Formula; Symmetry; Method; Remark; Result; experiment
monoclinic Sb6S3Se2Te4; Cm, monoclinic; rVV10; -; formation energy -0.2 eV per atom; -
orthorhombic CrB; -; PET-OMat-S (machine-learned potential); without LO-TO splitting; highest zone-center phonon 823 cm⁻¹; -
rhombohedral InNaO2; R3m, rhombohedral; HSE06; -; calculated smallest direct gap 3.438 eV; InNaO2 (R-3m): band gap = 3.9 eV (powder)
cubic Ba2PSbO6; Fm-3m, cubic; PBEsol; without LO-TO splitting; highest zone-center phonon 691 cm⁻¹; -